| Formula | Space group | System | Functional | Remark | Result |
|---|---|---|---|---|---|
| gas-phase dissociation Mo(allyl)(CO) → Mo(CO) + allyl | - | - | ωB97M-V//ωB97X-D3(BJ) | not checked against measurements; a ground state's spin is unsure | 0 K bond dissociation energy 2.94 eV |
| interstitially incorporated O$_2$ molecule in amorphous gallium-zinc oxide (Ga:Zn molar ratio of 2:1) | - | at a site beside a void where it rests at charge 0 as a triplet O2 molecule, with O bonded to no metal, and O bonded to no metal | r2SCAN | a learned potential made the glass; not checked against measurements, and a related check on crystals missed; one site in one model | effective correlation energy U 0.34 eV |
| nitrogen adatom on a clean tungsten (110) surface | - | coverage 0.88 per nm² | vdW-DF2 | - | min. d(N–W), adsorbate N to surface W 1.98 Å |
| gas-phase dissociative ionization e⁻ + SiH3(iBu) → SiH3 + iBu⁺ (rearranged) + 2 e⁻ | - | - | PBE0-D3(BJ)//ωB97X-D3(BJ) | not checked against measurements | thermochemical threshold E$_{th}$(0 K) 9.90 eV |
| the reaction Mo(CO)6(g) + 3 O2(g) → Mo(s) + 6 CO2(g) | - | - | rev-vdW-DF2 | this method missed its lab check, putting depositions too far uphill | reaction energy from total electronic energies -14.09 eV; free energy change of the reaction at 200 °C, 1 bar of each gas -14.76 eV; free energy change of the reaction at 300 °C, 1 bar of each gas -14.92 eV; free energy change of the reaction at 400 °C, 1 bar of each gas -15.09 eV |
| gas-phase dissociative ionization e⁻ + Ru(allyl)Cl(CO)3 → RuCl(CO)3⁺ + allyl + 2 e⁻ | - | - | B2GP-PLYP-D3(BJ)//ωB97X-D3(BJ) | not checked against measurements | thermochemical threshold E$_{th}$(0 K) 10.94 eV |
| Al$_2$MgSi$_2$ | P-3m1 | r2SCAN structure | r2SCAN + Boltzmann transport with a constant mean free path | not checked against measurements | three-axis average of the transverse orbital MR at a field-mean free path product of 100 T nm 3.0 %; three-axis average of the transverse orbital MR at a field-mean free path product of 1000 T nm 110 %; orbital LMR at B × MFP = 100 T nm (mean of three axes) 0.92 %; orbital LMR at B × MFP = 1000 T nm (mean of three axes) 12 % |
| SiCl$_4$(ads) on clean Ru(0001) | - | coverage 0.99 per nm², intact | rev-vdW-DF2 | at best metastable, as a reacted form is lower in r2SCAN+rVV10 | min. d(Cl–Ru), adsorbate Cl to surface Ru 2.64 Å |
| ordered Hf$_{0.5}$Zr$_{0.5}$O$_2$ | Pc | N–Al complex (N$_\text{O}$–Al$_\text{Hf}$), an ordered alloy, in its lowest form at each charge | DD-r2SCAN | not checked against measurements | ΔV$_{rel}$ (q = +1, E$_F$ = E$_V$) 1.6 Å^3; ΔV$_{rel}$ (q = +1, E$_F$ = E$_C$) 3.8 Å^3 |
| unfunctionalized TiN(100) | - | ordered monolayer of the phosphonic acid C2H7O3P (R-PO(OH)2 → RPO3H* + ½ H2, R = ethyl), 4.48 molecules per nm², 2 per cell | rev-vdW-DF2 | - | average number of bonds formed with the substrate 2 per molecule; avg. bond length, adsorbate O to substrate Ti 2.07 Å |
| the gas-phase dissociative electron attachment e⁻ + PH2Me → PH2⁻ + CH3 | - | - | ωB97M-V//ωB97X-D3(BJ) | not checked against measurements | thermochemical threshold E$_{th}$(0 K) 1.83 eV |
| an O vacancy near the interface of Al2O3 on As-terminated In0.5Ga0.5As(001) | - | 2.8 Å into the amorphous Al2O3 from interface 1, the upper As-terminated (001) face of In0.5Ga0.5As against Al2O3, at a site bonded to 3 Al | r2SCAN | one site in one model; shallow levels aren't counted | stable charge state across the In$_{0.5}$Ga$_{0.5}$As band gap 0.00 e |
| asymmetric 26.5° grain boundary (7 -12 4)/(-13 -6 2) (Σ19) in fcc Rh | - | - | PBEsol | not checked against measurements | GB energy 1.92 J m-2 |
| pair of neutral Rb and Rh atoms in vacuum | - | lowest electronic state found, classical scattering by the repulsive part of the potential, Rb striking Rh at rest, by laboratory energy | scalar-relativistic r2SCAN | not checked against measurements | nuclear contribution to the stopping cross section at 183 eV 415 eV Å²; nuclear contribution to the stopping cross section at 549 eV 817 eV Å²; nuclear contribution to the stopping cross section at 1831 eV 1540 eV Å²; nuclear contribution to the stopping cross section at 5492 eV 2410 eV Å² |
| amorphous SiO$_2$ film surface with an areal OH density of 4.1/nm² | - | reaction O-H* + SiMe2(nOct)(NMe2) → O-SiMe2(nOct)* + HNMe2 (SiMe2(nOct)(NMe2) = (dimethylamino)dimethyl(octyl)silane), 2.90 nm² cell, gas at 10 Pa | transition-state theory on ωB97M-V//r2SCAN+rVV10 | r2SCAN+rVV10 missed its lab check on sticking probabilities; a lower path may exist; no saddle was found; one patch of a glass that a learned potential made; the slab has a lower form | base-10 logarithm of the reactive sticking coefficient, 250 °C -2.3 |
| TaNI$_3$* + HI* formation from Ta(HI)NI$_3$* on the (10-11) plane of ε-TaN with a terminating N layer | - | - | r2SCAN+rVV10//rev-vdW-DF2 | this method puts whole depositions too far uphill | reaction energy relative to isolated adsorbed species, without coadsorbate interactions -1.90 eV |